According to DFT-HSE06, SnMg2F6 in C2/c has a cell volume per atom of 12.5 Å³/atom.